At the LDA level, a (110)-oriented surface of Sr-Ca-Zn compound Sr5CaZn4 [P4/mmm] (slab thickness = 8.2 Å) shows a surface energy of 0.8 J/m^2. According to vdW-DF2, the neutral N self-interstitial (N_i) in In4NAs3 [P-4m2] (32-atom host supercell) (remark: doubtful: the moment doesn't fit the electron count, so bands are partly filled on this k-mesh) has a calculated highest occupied to lowest unoccupied eigenvalue gap of 0.000 eV. According to HSE06, a C-on-N substitution (C_N) in ZrTa2N (zirconium tantalum nitride) [P4/nmm] (substituted fraction x = 1/8) has a density of states within about 0.4 eV of the Fermi energy of 0.471 states/eV per atom. At the r2SCAN level, a S-on-O substitution (S_O) in KScO2 (potassium scandium oxide) [P63/mmc] (substituted fraction x = 1/16) shows a lattice parameter a of 3.247 angstrom, a c-axis length of 12.49 angstrom, an average bond length at the dopant site (3 nearest neighbors) of 2.508 angstrom and a relative change in volume per atom of 4.623 %. At the r2SCAN level, a neutral Sn-on-Pt antisite (site 2 of 4) in Zr2Pt9Sn [P4/mmm] (24-atom cell) shows a density of states within about 0.4 eV of the Fermi energy of 0.498 states/eV per atom. According to LDA, Ta4N5 (tantalum nitride) [I4/m] has a density of states within about 0.4 eV of the Fermi energy of 0.200 states/eV per atom. According to r2SCAN+D3(BJ), neutral Ti on the Pt site (Ti_Pt) in Pt4Ti4GeSi3 [I-42m] (24-atom host supercell) has a net spin magnetic moment per cell of 4 Bohr magnetons and a maximum local spin moment of 1.222 Bohr magnetons. At the HSE06 level, the Y-Fe-Ni compound Y3Fe8Ni [R-3m] shows a density of states within about 0.4 eV of the Fermi energy of 0.430 states/eV per atom, a DOS spin polarization near EF of -33.54 % and a maximum local spin moment of 2.903 Bohr magnetons.